Computed values

Within DFT-HSE06, the arsenic vacancy near the interface between Al2O3 and In-terminated InAs(001) (2.0 Å into the InAs from interface 1, the upper cation-terminated (001) face of InAs against Al2O3, site bonded to 4 In) (remark: one site in one model; one charge is only metastable; a nearby site is lower; a lower state of another sort isn't counted; includes a wider rearrangement of the stack; the defect moves or rebonds away from this site; not converged with the cell's size; a charge may be bound only by the small cell; this method missed its lab check) is found to have an Et − Ev (+1/0), InAs of 1.11 eV, an Ec − E(+1/0), InAs of -0.86 eV, an Et − Ev (+1/0), a-Al2O3 of 3.45 eV and a (+1/0) charge transition level below the CBM of amorphous Al2O3 of 1.98 eV.